* amorphous-phase InGaZnO4, O atom (bonded to 2 In and 1 Ga; 3.87 Å from the defect) at an O vacancy (charge +2; the missing O was bonded to 3 In; nearest metals In at 2.1 Å, In at 2.2 Å, In at 2.2 Å, Zn at 3.0 Å and In at 3.2 Å): LAK on r2SCAN geometries (remark: such values missed their lab check; a learned potential made the glass) ¹⁷O quadrupolar coupling constant C_Q 5.28 MHz